DFT results

With r2SCAN+rVV10, we obtain for TlAuCl2 (space group I4/mcm, No. 140) a net magnetic moment μ of 0.00 μB/atom.
With PBE+D3, we obtain for SbBrF2 (space group C2, No. 5) a net magnetic moment μ of 0.00 μB/atom.
Calculations on Y4Zr3O12 (space group P-1) with PBEsol yield a ΔH_f of -3.62 eV per atom.
With r2SCAN+U+rVV10, we obtain for trimanganese tellurate (space group R-3, No. 148) a net magnetic moment μ of 0.00 μB/atom.